Calculated properties

α-cristobalite SiO2(101) slab with 4.9 single Si–OH groups per square nanometer of surface, reaction O-InEt2* + NH3 → O-InEt(NH2)* + C2H6 (co-reactant's ligand exchange; following O-H* + InEt3 → O-InEt2* + C2H6; the grafted In is bonded to one O and one OH of the surface), lateral cell size 1.63 nm²
functional: r2SCAN+rVV10
remark: this method missed its lab check on barriers; a lower path may exist
ΔE‡ relative to the adsorbed reactants: 1.08 eV
energy of the transition state with respect to the infinitely separated reactants: 0.28 eV
reverse activation energy relative to the adsorbed products: 1.19 eV

H-saturated Si(100)-2×1 (two H per dimer, one on each Si), reaction Si-H* + Y(MeCp)3 → Si-Y(MeCp)2* + MeCpH (ligand exchange on a hydrogen-ended surface), lateral cell size 1.18 nm²
functional: r2SCAN+rVV10
remark: not checked against measurements
ΔE‡ relative to the adsorbed reactants: 1.06 eV
energy of the transition state with respect to the infinitely separated reactants: 0.41 eV
reverse activation energy relative to the adsorbed products: 0.00 eV
overall activation energy (maximum energy increase from any state to any later state, including desorption): 1.49 eV

InAs (110) surface, no adsorbates, etch step (*As)2(*AsH)InF → the surface without it + InF(g) (InF leaving; once the site has reacted with 1 HF), A = 1.57 nm² per surface cell
functional: rev-vdW-DF2//r2SCAN+rVV10
remark: not checked against measurements; it's only for a move to another site; the saddle may be that of another motion
E_a: 1.71 eV
reverse activation energy from the adsorbed products: 0.70 eV
overall energy barrier, desorption included (largest energy rise from any state to any later state): 1.75 eV

amorphous InGaZnO4, reaction In-O + H2 → In-H + H-O of one molecule with one In-O bond, at the bond with the lowest transition state found
functional: PBE0-D3(BJ) on r2SCAN+rVV10 geometries
remark: barely checked against measurements; a learned potential made the glass; probably about 0.2 eV too low, to judge by coupled cluster on molecules; the search is unsure in glasses with a metal; reducing the cations instead may be far more favourable
E_act with respect to the molecule's most favorable state next to the bond: 0.24 eV

H-covered GaN(000-1), reaction B(C2H5)3(g) + H* → B(C2H5)2* + C2H6(g) (exchange with a surface group; the molecule's C atom bonds to the surface group's H atom, and the rest of the molecule stays on the surface) at a surface N atom, H on three top atoms in four, 1.05 nm² cell
functional: ωB97M-V//r2SCAN+rVV10
remark: not checked against measurements
activation energy with respect to the adsorbed reactant: 2.35 eV
TS energy vs. separated reactants: 1.63 eV
reverse activation energy from the adsorbed products: 3.04 eV
overall activation energy, largest rise from any state to a later one, with desorption included: 2.35 eV

clean GaSb(110), reaction NH3(g) → NH2* + H* (dissociative adsorption; NH2 goes to the Ga atom and H to the Sb atom) at two bonded surface atoms (bare Ga and bare Sb), 1.58 nm² cell
functional: rev-vdW-DF2//r2SCAN+rVV10
remark: r2SCAN+rVV10 missed its lab check on barriers
activation energy with respect to the adsorbed reactant: 2.00 eV
TS energy vs. separated reactants: 0.97 eV
energy barrier of the reverse step: 0.60 eV

otherwise clean Si0.5Ge0.5(001)-(2×1) coherently strained to Si (−2.0% strain), reaction OH* → O* + H* (decomposition of an adsorbed fragment; the group's H moves to a surface Si atom that is two bonds from its site, and its O atom bonds to a surface Ge atom that is bonded to its site) at the two atoms of one dimer (Si-OH and Si-H), lateral cell area of 2.36 nm²
functional: HSE06-D3(BJ)//r2SCAN+rVV10
remark: r2SCAN+rVV10 missed its lab check on barriers; its electronic state is in doubt; one random arrangement of the alloy
E_a: 1.79 eV
energy barrier of the reverse step: 1.25 eV

GaP (110) surface, no adsorbates, etch step (*P)2(*PBr)GaBr → the surface without it + GaBr(g) (GaBr leaving; once the site has reacted with 1 Br2), A = 1.25 nm² per surface cell
functional: r2SCAN+rVV10
remark: not checked against measurements; a spin crossing wasn't calculated; a structure isn't fully relaxed; it's only for a move to another site; its electronic state is in doubt; the saddle may be that of another motion
E_a: 2.98 eV
reverse activation energy from the adsorbed products: 1.15 eV

β-Si3N4(0001) with 6.0 F and 6.0 NH per nm², etch step (*N)2SiF2 + H2O(g) → (*N)SiF2(OH) + *NH (H2O breaking the Si-N back bond; once the site has reacted with 1 HF; the site also has a dative bond to *NH2), 1.50 nm² cell
functional: rev-vdW-DF2//r2SCAN+rVV10
remark: r2SCAN+rVV10 missed its lab check on barriers; a higher saddle may lie on the way; a lower path may exist
reaction barrier measured from the adsorbed initial state: 1.10 eV
E_TS (relative to separated reactants): 0.72 eV

4H-SiC(000-1):H (1 ML, one H per top C atom), etch step (*Si)3CH + O(g) → (*Si)3C• + OH(g) (O• taking H), A = 0.98 nm² per surface cell
functional: RPBE//r2SCAN+rVV10
remark: r2SCAN+rVV10 missed its lab check on barriers; on the hexagonally stacked one of this polytype's two terraces; semilocal DFT tends to lower or remove radicals' barriers; the gas has taken charge in one state, which semilocal DFT tends to put too low
reaction barrier with respect to the adsorbed reactant: 0.01 eV

non-crystalline HfSiO4, reaction Hf-O + H2S → Hf-SH + H-O of one molecule with one Hf-O bond, representative scissile bond of 2.02 Å, attacked Hf center 6-fold coordinated by O, departing O 3-fold by Hf, angled 113° and 147° from that bond
functional: PBE0-D3(BJ) on r2SCAN+rVV10 geometries
remark: barely checked against measurements; a learned potential made the glass; other bonds change too; probably about 0.2 eV too low, to judge by coupled cluster on molecules; the search is unsure in glasses with a metal; includes the molecule's move from another atom, where it may react more easily; the attacked bond doesn't fully break
E_act with respect to the molecule's most favorable state next to the bond: 0.86 eV

2×2-reconstructed InN(0001) with N adatoms and H termination outside the reaction site, reaction Cl* + H* → HCl(g) (recombinative desorption) at an adatom and the nearest rest atom (N-H and In-Cl), lateral cell area of 1.30 nm²
functional: r2SCAN+rVV10
remark: this method missed its lab check on barriers; a structure isn't fully relaxed; no saddle was found
E_a: 4.31 eV

ScF3(100), fivefold site, ligand transfer F* + AlCl(CH3)2 → Cl* + AlF(CH3)2, which hands Cl to a top Sc atom (originally bonded to 5 F; already with 1 Cl in place of as many F), A = 1.62 nm² per surface cell
functional: ωB97M-V//r2SCAN+rVV10
remark: r2SCAN+rVV10 missed its lab check on barriers; a higher saddle may lie on the way; a lower path may exist; other bonds change too; the saddle covers only part of the step; the saddle may be that of another motion
reaction barrier with respect to the adsorbed reactant: 1.08 eV
E_TS relative to the separated reactants: -1.15 eV
reverse activation energy from the adsorbed products: 0.54 eV

GaF3(01-12) at its fivefold site, ligand transfer F* + B(CH3)3 → CH3* + BF(CH3)2, which hands CH3 to a top Ga atom (originally bonded to 5 F), 2.01 nm² cell
functional: r2SCAN+rVV10
remark: this method missed its lab check on barriers; a lower path may exist
reaction barrier with respect to the adsorbed reactant: 0.23 eV
E_TS relative to the separated reactants: -0.58 eV
reverse activation energy from the adsorbed products: 0.60 eV

clean Al-adatom AlN(000-1)-(2×2) surface, reaction NH2N(CH3)2(g) → NH2* + N(CH3)2* (dissociative adsorption; NH2 goes to the N rest atom and N(CH3)2 to the Al adatom) at an adatom and the nearest rest atom (bare Al and bare N), lateral cell area of 1.00 nm²
functional: HSE06-D3(BJ)//r2SCAN+rVV10
remark: r2SCAN+rVV10 missed its lab check on barriers
activation energy with respect to the adsorbed reactant: 1.84 eV
TS energy vs. separated reactants: -0.71 eV

Ge(111), with one H on each top Ge atom, etch step (*Ge)3GeCl + HCl(g) → (*Ge)2GeCl2 + *GeH (HCl breaking the Ge-Ge back bond), 1.25 nm² cell
functional: r2SCAN+rVV10
remark: this method missed its lab check on barriers
reaction barrier measured from the adsorbed initial state: 2.04 eV
E_TS (relative to separated reactants): 1.81 eV
E_a (reverse): 1.34 eV

clean Cu(111), reaction SiH3(NiPr2) → SiH3* + NiPr2* (dissociative adsorption), lateral cell area of 0.88 nm²
functional: rev-vdW-DF2//r2SCAN+rVV10
remark: r2SCAN+rVV10 missed its lab check on barriers
activation energy with respect to the adsorbed reactant: 1.21 eV
TS energy vs. separated reactants: 0.53 eV
energy barrier of the reverse step: 0.61 eV
energetic span δE, max(E_j − E_i) with state j after state i: 1.21 eV

LaF3(0001), ligand transfer F* + HCOOH → HCOO* + HF, which hands HCOO to a top La atom (originally bonded to 9 F), 1.33 nm² cell
functional: r2SCAN+rVV10
remark: this method missed its lab check on barriers; a lower path may exist; the saddle may be that of another motion
reaction barrier with respect to the adsorbed reactant: 0.48 eV
E_TS relative to the separated reactants: -0.54 eV
reverse activation energy from the adsorbed products: 0.42 eV
overall energy barrier, desorption included (largest energy rise from any state to any later state): 1.02 eV

clean Ni(111), reaction NH3 → NH2* + H* (dissociative adsorption), lateral cell area of 0.83 nm²
functional: r2SCAN+rVV10
remark: this method missed its lab check on barriers
activation energy with respect to the adsorbed reactant: 1.28 eV
TS energy vs. separated reactants: 0.23 eV
energy barrier of the reverse step: 1.29 eV

(001)-(2×1) surface of Ge, clean away from the reaction site, reaction I* + H* → HI(g) (recombinative desorption) at the two atoms of one dimer (Ge-I and Sn-H), lateral cell area of 2.56 nm²
functional: r2SCAN+rVV10
remark: this method missed its lab check on barriers
E_a: 1.41 eV
reverse activation energy from the adsorbed products: 0.03 eV
overall activation energy, largest rise from any state to a later one, with desorption included: 1.90 eV

hydroxylated wurtzite ZnO(0001), with 5.6 bridging OH per nm², reaction O-H* + O-Zn(OH)* → (O)2Zn* + H2O (condensation; following O-H* + ZnMe2 → O-ZnMe* + CH4 and then O-ZnMe* + H2O → O-Zn(OH)* + CH4; the grafted Zn is bonded to one O and one OH of the surface), 1.08 nm² cell
functional: r2SCAN+rVV10
remark: not checked against measurements; may be largely strain; the polar slab has an unscreened field
E_a: 1.16 eV
reverse activation energy from the adsorbed products: 0.00 eV
overall activation energy, largest rise from any state to a later one, with desorption included: 2.03 eV

clean (110) surface of GaAs, reaction Sb(CH3)3(g) → Sb(CH3)2* + CH3* (dissociative adsorption; Sb(CH3)2 goes to the As atom and CH3 to the Ga atom) at two top atoms that face each other across a trough (bare Ga and bare As), lateral cell area of 1.35 nm²
functional: ωB97M-V//r2SCAN+rVV10
remark: r2SCAN+rVV10 missed its lab check on barriers; a higher saddle may lie on the way
activation energy with respect to the adsorbed reactant: 1.73 eV
TS energy vs. separated reactants: 0.55 eV
energy barrier of the reverse step: 1.29 eV

amorphous HfO2 with 6.7 F per nm², ligand transfer F* + B(CH3)3 → CH3* + BF(CH3)2, which hands CH3 to a top Hf atom (originally bonded to 5 F and 1 O), 1.19 nm² cell
functional: rev-vdW-DF2//r2SCAN+rVV10
remark: r2SCAN+rVV10 missed its lab check on barriers; a lower path may exist; one patch of a glass that a learned potential made; the surface is metastable, as it has a lower form
reaction barrier with respect to the adsorbed reactant: 0.93 eV
E_TS relative to the separated reactants: 0.47 eV
reverse activation energy from the adsorbed products: 0.15 eV
overall energy barrier, desorption included (largest energy rise from any state to any later state): 1.16 eV

clean Al(111), reaction SiH4 → SiH3* + H* (dissociative adsorption), lateral cell area of 1.10 nm²
functional: RPBE//r2SCAN+rVV10
remark: r2SCAN+rVV10 missed its lab check on barriers; a barrierless path may exist; a higher saddle may lie on the way
activation energy with respect to the adsorbed reactant: 0.88 eV
TS energy vs. separated reactants: 0.96 eV
energy barrier of the reverse step: 0.40 eV
energetic span δE, max(E_j − E_i) with state j after state i: 0.96 eV

hydrogenated amorphous carbon with 36 atomic percent hydrogen (simulated as C96H54), reaction C=C + NH3 → C(NH2)-CH of one molecule with one C=C bond, for the bond with the lowest-lying transition state identified
functional: rev-vdW-DF2 on r2SCAN+rVV10 geometries
remark: barely checked against measurements; the glass is a bond-switching model; probably about 0.2 eV too low, to judge by coupled cluster on molecules
E_act with respect to the molecule's most favorable state next to the bond: 2.00 eV

organosilicate glass (SiCOH) with CH2 as a quarter of its bridges (modelled as Si32C16O48H32), reaction Si-C + H2S → Si-SH + H-C of one molecule with one Si-C bond, at the bond with the lowest transition state found
functional: r2SCAN+rVV10
remark: barely checked against measurements; the glass is a bond-switching model; probably about 0.2 eV too low, to judge by coupled cluster on molecules
E_act with respect to the molecule's most favorable state next to the bond: 2.36 eV

bare RuO2(110) facet, reaction AlMe3 → AlMe2* + Me* (dissociative adsorption), lateral cell area of 1.18 nm²
functional: r2SCAN+rVV10
remark: this method missed its lab check on barriers; no saddle was found; r2SCAN+rVV10's magnetism here may be an artefact
E_a (relative to the path's starting point): 0.00 eV

adsorbate-free Ge0.875Sn0.125(001)-(2×1) with its in-plane lattice constrained to that of Ge (−1.9%), reaction SiH3CH3(g) → SiH2CH3* + H* (dissociative adsorption) at the two atoms of one dimer (bare Ge and bare Ge), lateral cell area of 2.56 nm²
functional: rev-vdW-DF2//r2SCAN+rVV10
remark: r2SCAN+rVV10 missed its lab check on barriers; a lower path may exist; one random arrangement of the alloy
activation energy with respect to the adsorbed reactant: 0.82 eV
TS energy vs. separated reactants: 0.41 eV
energy barrier of the reverse step: 1.46 eV
energetic span δE, max(E_j − E_i) with state j after state i: 0.82 eV

fluorinated rutile-phase GeO2(110) carrying 5.6 on-top F and 5.6 bridging F per nm², etch step *GeF2 + *O + HF(g) + HF(g) → *GeF2-F + *O-H + HF(g) (HF splitting its H-F bond over GeF2 and O, with a second HF as the proton's relay), before the step the site Ge has bonds of 1.84, 1.84, 1.86 and 1.86 (to O) and 1.92 and 1.92 Å (to F), 1.07 nm² slab cell
functional: rev-vdW-DF2//r2SCAN+rVV10
remark: not checked against measurements; sensitive to the slab's thickness
reaction barrier measured from the adsorbed initial state: 1.93 eV
E_TS (relative to separated reactants): 1.29 eV

hydroxylated anatase TiO2(001) (4.7 terminal OH nm⁻²), reaction OH* + AcOH → OAc* + H2O (surface group's replacement), lateral cell area of 1.28 nm²
functional: rev-vdW-DF2//r2SCAN+rVV10
remark: not checked against measurements; a higher saddle may lie on the way; the saddle covers only a later part of the step
activation energy with respect to the adsorbed reactant: 0.42 eV
TS energy vs. separated reactants: -0.46 eV
overall activation energy, largest rise from any state to a later one, with desorption included: 0.92 eV

hydroxylated α-Al2O3(0001) (15.3 bridging OH nm⁻²), reaction O-H* + (O)2WF4* → (O)3WF3* + HF (later ligand exchange; following O-H* + WF6 → O-WF5* + HF and then O-H* + O-WF5* → (O)2WF4* + HF; the grafted W is bonded to two O and one OH of the surface), lateral cell size 1.37 nm²
functional: RPBE//r2SCAN+rVV10
remark: r2SCAN+rVV10 missed its lab check on barriers
largest minimum-to-saddle energy rise: 0.62 eV
E_a,rev, largest minimum-to-saddle rise: 0.45 eV
overall activation energy (maximum energy increase from any state to any later state, including desorption): 0.62 eV

clean (110) surface of GaAs, reaction AsH3(g) → AsH2* + H* (dissociative adsorption; AsH2 goes to the Ga atom and H to the P atom) at two bonded surface atoms (bare Ga and bare P), lateral cell area of 1.35 nm²
functional: rev-vdW-DF2//r2SCAN+rVV10
remark: r2SCAN+rVV10 missed its lab check on barriers; the saddle may be that of another motion
transition-state energy relative to an intermediate: 0.91 eV
TS energy vs. separated reactants: 0.23 eV
backward barrier from an intermediate: 0.43 eV